Simulation summary

compound & symmetry & system & method & remark & εs & experiment \\
\hline
tetragonal perovskite lead titanium oxide & - & -3.6% (001) biaxial strain, out-of-plane dimension fixed & PBEsol & doubtful & 54.8 & unstrained PbTiO3 (tetragonal perovskite, P4mm): static permittivity = 200 (298 K) \\
BaPbTi2O6 & Pmm2 & on the lattice of SrPbTi2O6 & PBE & - & 31.0 & - \\
rorisite (CaFCl) & P4/nmm & - & PBEsol & - & 10.7 & - \\
tungsten disulphide & P63/mmc, hexagonal & +1% (0001) biaxial strain, out-of-plane dimension fixed & PBE+D3(BJ) & - & 11.7 & - \\